[r²SCAN] BaCa2LaIn4 (R-3m): Ca quadrupolar coupling magnitude = 0.737 MHz, max. NQR freq. (Ca) = 0.158 MHz, EFG V_zz (La) = -3.08 ×10²¹ V/m², EFG asymmetry (La) = 0.00, La quadrupolar coupling magnitude = 15.3 MHz, max. NQR freq. (La) = 3.28 MHz
[r²SCAN] Na3In3IrO8 (R-3m): In quadrupolar coupling magnitude = 172 MHz, max. NQR freq. (In) = 28.7 MHz
[r²SCAN] ThPbRa2O6 (R-3): Th quadrupolar coupling magnitude = 390 MHz, max. NQR freq. (Th) = 117 MHz, EFG V_zz (O) = 5.29 ×10²¹ V/m², EFG asymmetry (O) = 0.13, O quadrupolar coupling magnitude = 3.27 MHz, max. NQR freq. (O) = 0.978 MHz
[r2SCAN+rVV10] ZnY2Sb (Amm2): Sb quadrupolar coupling magnitude = 103 MHz, max. NQR freq. (Sb) = 29.9 MHz
[r²SCAN] Al2Ir2CoMnZr2 (P-4m2): Mn quadrupolar coupling magnitude = 5.77 MHz, max. NQR freq. (Mn) = 1.73 MHz, EFG V_zz (Co) = -0.42 ×10²¹ V/m², EFG asymmetry (Co) = 0.00, Co quadrupolar coupling magnitude = 4.26 MHz, max. NQR freq. (Co) = 0.912 MHz
[r2SCAN+rVV10] MnV2Te6 (C2/m): V quadrupolar coupling magnitude = 3.69 MHz, max. NQR freq. (V) = 0.758 MHz
[r²SCAN] ZnCuPt3 (C2/c): Zn quadrupolar coupling magnitude = 8.03 MHz, max. NQR freq. (Zn) = 2.40 MHz
[r²SCAN] NiNb6As2 (P-62m): As quadrupolar coupling magnitude = 11.6 MHz, max. NQR freq. (As) = 5.80 MHz
[r²SCAN] NaK2H3 (P-3m1): Na quadrupolar coupling magnitude = 1.37 MHz, max. NQR freq. (Na) = 0.685 MHz
[r²SCAN] Nb2TaB6 (P6/mmm): Nb quadrupolar coupling magnitude = 36.9 MHz, max. NQR freq. (Nb) = 6.15 MHz
[r²SCAN] Tl2Hg(SeO3)2 (R-3m): O quadrupolar coupling magnitude = 7.96 MHz, max. NQR freq. (O) = 2.35 MHz
[r²SCAN] GaZrMg (I4/mmm): Zr quadrupolar coupling magnitude = 10.5 MHz, max. NQR freq. (Zr) = 3.14 MHz, EFG V_zz (Ga) = 3.00 ×10²¹ V/m², EFG asymmetry (Ga) = 0.00, Ga quadrupolar coupling magnitude = 12.4 MHz, max. NQR freq. (Ga) = 6.20 MHz
[r²SCAN] BaNiGa3 (I4mm): Ni quadrupolar coupling magnitude = 2.36 MHz, max. NQR freq. (Ni) = 1.18 MHz
[r²SCAN] Zn6CuNi2 (P-3m1): Cu quadrupolar coupling magnitude = 1.41 MHz, max. NQR freq. (Cu) = 0.707 MHz
[r²SCAN] Ga3IrSc2 (P6_3/mmc): Ga quadrupolar coupling magnitude = 27.9 MHz, max. NQR freq. (Ga) = 14.0 MHz
[r²SCAN] Sc2GeSe (R-3m): Ge quadrupolar coupling magnitude = 6.31 MHz, max. NQR freq. (Ge) = 1.05 MHz, EFG V_zz (Se) = -0.90 ×10²¹ V/m², EFG asymmetry (Se) = 0.00
[r2SCAN+rVV10] C6H6LaNO8S (P-1): La quadrupolar coupling magnitude = 36.0 MHz, max. NQR freq. (La) = 7.69 MHz, EFG V_zz (S) = -2.00 ×10²¹ V/m², EFG asymmetry (S) = 0.84, S quadrupolar coupling magnitude = 3.36 MHz, max. NQR freq. (S) = 1.87 MHz
[r2SCAN+rVV10] C2H6ClNO4S2 (P2_1/c): Cl quadrupolar coupling magnitude = 109 MHz, max. NQR freq. (Cl) = 54.4 MHz
[r²SCAN] AlInCo2Fe2Ti2 (P-4m2): Al quadrupolar coupling magnitude = 0.722 MHz, max. NQR freq. (Al) = 0.216 MHz
[r²SCAN] Mo6EuSe8 (R-3): Mo quadrupolar coupling magnitude = 1.75 MHz, max. NQR freq. (Mo) = 0.503 MHz
[r²SCAN] IrTi2B2 (P4/mbm): B quadrupolar coupling magnitude = 0.169 MHz, max. NQR freq. (B) = 0.087 MHz
[r²SCAN] CaTi4As6O24 (R-3): As quadrupolar coupling magnitude = 19.6 MHz, max. NQR freq. (As) = 11.3 MHz
[r²SCAN] GaCu2OsSc4 (R-3m): Ga quadrupolar coupling magnitude = 4.92 MHz, max. NQR freq. (Ga) = 2.46 MHz
[r2SCAN+rVV10] NaBaYBr6 (P-31c): Br quadrupolar coupling magnitude = 69.0 MHz, max. NQR freq. (Br) = 36.8 MHz
[r2SCAN+U] SrVO5P (C2/c): V quadrupolar coupling magnitude = 16.4 MHz, max. NQR freq. (V) = 3.32 MHz, EFG V_zz (P) = -0.41 ×10²¹ V/m², EFG asymmetry (P) = 0.81
[r2SCAN+U] TiBaF5 (C2/c): Ti quadrupolar coupling magnitude = 21.3 MHz, max. NQR freq. (Ti) = 4.50 MHz
[r²SCAN] In2Pd6Sr3 (Im-3m): Pd quadrupolar coupling magnitude = 148 MHz, max. NQR freq. (Pd) = 41.1 MHz, EFG V_zz (In) = 18.1 ×10²¹ V/m², EFG asymmetry (In) = 0.00, In quadrupolar coupling magnitude = 338 MHz, max. NQR freq. (In) = 56.3 MHz
[r²SCAN] Ga2CuSc (Pnma): Cu quadrupolar coupling magnitude = 3.91 MHz, max. NQR freq. (Cu) = 2.23 MHz
[r²SCAN] Ca2Ag3In2 (C2/m): In quadrupolar coupling magnitude = 127 MHz, max. NQR freq. (In) = 20.8 MHz
[r²SCAN] Ru2LaSiAs (I4mm): As quadrupolar coupling magnitude = 48.0 MHz, max. NQR freq. (As) = 24.0 MHz
[r²SCAN] Cu4KS3 (P4/mmm): Cu quadrupolar coupling magnitude = 21.0 MHz, max. NQR freq. (Cu) = 10.6 MHz
[r²SCAN] Ga6RuGd2 (Fm-3m): Ga quadrupolar coupling magnitude = 10.8 MHz, max. NQR freq. (Ga) = 5.40 MHz